First-principles data

| Formula | Case | Theory | Remark | Result |
|---|---|---|---|---|
| amorphous In-Ga-O with In:Ga = 1:5 | Ga atom (bonded to 4 O; 3.59 Å from the defect) at an O vacancy holding two H (charge 0; as two H on metals; the missing O was bonded to 3 Ga; nearest metals Ga at 2.0 Å, Ga at 2.0 Å, Ga at 2.5 Å, Ga at 3.2 Å and Ga at 3.6 Å) | LAK on r2SCAN geometries | such values missed their lab check; a learned potential made the glass | quadrupole coupling C_Q of ⁷¹Ga 22.7 MHz |
| amorphous InGaZnO4 (a-InGaZnO4) | Ga atom (bonded to 4 O; 2.87 Å from the defect) at interstitial H (charge -1; as H on metal; nearest metals Ga at 1.8 Å, In at 2.0 Å, Zn at 2.3 Å, Ga at 2.9 Å and In at 3.2 Å) | LAK on r2SCAN geometries | such values missed their lab check; a learned potential made the glass; usually not the lowest form at this charge; includes a lasting rearrangement of the glass | quadrupole coupling C_Q of ⁷¹Ga 16.8 MHz |
| amorphous phase of In-Ga-Zn-O with 3:2:1 cation stoichiometry | Ga atom (bonded to 4 O; 2.88 Å from the defect) at an O vacancy holding two H (charge +2; as one H on metal and a hydroxyl; the missing O was bonded to 2 In and 1 Zn; nearest metals In at 1.9 Å, Zn at 2.3 Å, In at 2.6 Å, Ga at 2.9 Å and Ga at 3.3 Å) | LAK on r2SCAN geometries | such values missed their lab check; a learned potential made the glass | quadrupole coupling C_Q of ⁷¹Ga -14.3 MHz |
| amorphous In-Ga-O with In:Ga = 1:1 | Ga atom (bonded to 4 O; to 5 O without the defect; 2.44 Å from the defect) at interstitial H (charge -1; as a hydroxyl; nearest metals Ga at 2.4 Å, Ga at 2.4 Å, Ga at 2.6 Å, In at 2.9 Å and In at 3.1 Å) | HSE06 on r2SCAN geometries | such values missed their lab check; a learned potential made the glass; it may ionize in a larger cell; metals trap two of the electrons, and in HSE06 such forms are almost never as stable as charge +1; includes a lasting rearrangement of the glass | quadrupole coupling C_Q of ⁷¹Ga 9.0 MHz |
| amorphous In-Ga-Zn oxide (In:Ga:Zn = 3:1:2) | Ga atom (bonded to 4 O; 3.66 Å from the defect) at an O vacancy holding one H (charge +1; as H on metal; the missing O was bonded to 2 In and 2 Zn; nearest metals Zn at 1.8 Å, In at 2.1 Å, In at 2.5 Å, Zn at 2.6 Å and In at 3.1 Å) | LAK on r2SCAN geometries | such values missed their lab check; a learned potential made the glass | quadrupole coupling C_Q of ⁷¹Ga -12.4 MHz |
| amorphous Ga2O3 (a-Ga2O3) | Ga atom (with a share of the trapped electrons; neighbours O at 1.85, 1.90 and 1.90 Å; nearest metal Ga at 2.58 Å; 1.67 Å from the defect) at an O vacancy (charge 0; the missing O was bonded to 3 Ga; nearest metals Ga at 1.5 Å, Ga at 1.7 Å, Ga at 2.2 Å, Ga at 3.3 Å and Ga at 3.5 Å) | r2SCAN meta-GGA | such values missed their lab check; a learned potential made the glass | quadrupole coupling C_Q of ⁷¹Ga 16.5 MHz; field-gradient asymmetry η 0.80 |
| amorphous phase of In-Ga-Zn-O with 1:3:2 cation stoichiometry | Ga atom (bonded to 5 O; 3.83 Å from the defect) at interstitial H (charge -1; as H on metal; nearest metals Zn at 1.9 Å, In at 1.9 Å, Ga at 2.6 Å, In at 2.8 Å and Zn at 2.8 Å) | HSE06 on r2SCAN geometries | such values missed their lab check; a learned potential made the glass; usually not the lowest form at this charge; includes a lasting rearrangement of the glass; the sign means little, as η is near 1 | quadrupole coupling C_Q of ⁷¹Ga 20.8 MHz |
| amorphous phase of In-Ga-Zn-O with 2:1:1 cation stoichiometry | Ga atom (bonded to 5 O; 2.43 Å from the defect) at an O vacancy holding one H (charge +1; as H on metal; the missing O was bonded to 2 Ga and 1 Zn; nearest metals Ga at 1.9 Å, Zn at 1.9 Å, Ga at 2.4 Å, Ga at 2.4 Å and Ga at 3.4 Å) | LAK on r2SCAN geometries | such values missed their lab check; a learned potential made the glass; the sign means little, as η is near 1 | quadrupole coupling C_Q of ⁷¹Ga -10.0 MHz |
| amorphous Ga-Zn-O with Ga:Zn = 1:5 | Ga atom (bonded to 4 O; 3.62 Å from the defect) at interstitial H (charge +1; as a hydroxyl; nearest metals Zn at 2.4 Å, Zn at 2.4 Å, Zn at 2.6 Å, Zn at 2.8 Å and Zn at 2.8 Å) | r2SCAN meta-GGA | such values missed their lab check; a learned potential made the glass; includes a lasting rearrangement of the glass | quadrupole coupling C_Q of ⁷¹Ga 18.7 MHz; field-gradient asymmetry η 0.53 |
| amorphous phase of In-Ga-Zn-O with 1:4:1 cation stoichiometry | Ga atom (neighbours O at 1.93, 1.97, 1.98, 2.02 and 2.34 Å; H at 1.62 Å; nearest metal Ga at 2.83 Å; 1.62 Å from the defect) at interstitial H (charge -1; as H on metal; nearest metals Ga at 1.6 Å, Ga at 2.2 Å, Ga at 3.2 Å, Ga at 3.3 Å and In at 3.4 Å) | r2SCAN meta-GGA | such values missed their lab check; a learned potential made the glass; usually not the lowest form at this charge; includes a lasting rearrangement of the glass; the sign means little, as η is near 1 | quadrupole coupling C_Q of ⁷¹Ga 23.5 MHz; field-gradient asymmetry η 0.94 |
| amorphous In-Ga-Zn oxide (In:Ga:Zn = 10:1:1) | Ga atom (bonded to 6 O; 3.67 Å from the defect) at an O vacancy holding one H (charge +1; as H on metal; the missing O was bonded to 4 In; nearest metals In at 2.0 Å, In at 2.3 Å, In at 2.6 Å, In at 2.7 Å and Ga at 3.4 Å) | LAK on r2SCAN geometries | such values missed their lab check; a learned potential made the glass; the sign means little, as η is near 1 | quadrupole coupling C_Q of ⁷¹Ga 13.0 MHz |
| amorphous phase of In-Ga-Zn-O with 3:1:1 cation stoichiometry | Ga atom (bonded to 4 O at 1.81 to 1.87 Å) (the lower in coupling of 2 such), melt-quench model no. 3, without defects | LAK on r2SCAN geometries | such values missed their lab check; a learned potential made the glass | quadrupole coupling C_Q of ⁷¹Ga -11.8 MHz |
| amorphous In-Ga-O with In:Ga = 1:2 | Ga atom (bonded to 5 O at 1.86 to 2.03 Å), melt-quench model no. 2, without defects | r2SCAN meta-GGA | such values missed their lab check; a learned potential made the glass | quadrupole coupling C_Q of ⁷¹Ga -7.8 MHz; field-gradient asymmetry η 0.70 |
| amorphous In-Ga-Zn oxide (In:Ga:Zn = 1:2:1) | Ga atom (bonded to 5 O; 3.09 Å from the defect) at an O vacancy holding one H (charge +1; as H on metal; the missing O was bonded to 1 In, 1 Ga and 1 Zn; nearest metals Ga at 1.8 Å, In at 2.1 Å, Zn at 2.5 Å, Ga at 2.8 Å and Zn at 3.4 Å) | HSE06 on r2SCAN geometries | such values missed their lab check; a learned potential made the glass | quadrupole coupling C_Q of ⁷¹Ga 8.4 MHz |
| amorphous phase of In-Ga-Zn-O with 1:1:2 cation stoichiometry | Ga atom (with a share of the trapped electrons; neighbours O at 1.86, 1.92 and 1.95 Å; nearest metal Zn at 2.41 Å; 3.28 Å from the defect) at interstitial H (charge -1; as a hydroxyl; nearest metals Zn at 2.3 Å, Zn at 2.3 Å, Ga at 2.5 Å, Ga at 2.8 Å and In at 3.0 Å) | HSE06 on r2SCAN geometries | such values missed their lab check; a learned potential made the glass; metals trap two of the electrons, and in HSE06 such forms are almost never as stable as charge +1 | quadrupole coupling C_Q of ⁷¹Ga -23.3 MHz; field-gradient asymmetry η 0.38 |